Task: estimate the HSE result for Pb2SeBr2 (R-3m).
Answer: computed E_gap 2.08 eV

Q: What does M06-2X give for CdIn₄P₄Se (R3m)?
A: The computed E_gap is 3.59 eV.

Task: estimate the DD-r2SCANH result for AuCuRb₂Se₂ (C2/m).
Answer: computed E_gap 3.12 eV

Q: What does rVV10 give for VF₅ (vanadium pentafluoride) (Cc) (at a pressure of 1 GPa)?
A: The computed E_gap is 3.19 eV.